Calculations on the (1 1 1) surface of cubic cesium hexabromotungstate(IV) in #225 (12.2 Å film) with LDA+SOC yield a DOS near EF (about ±0.2 eV) of 1.084 states/eV per atom.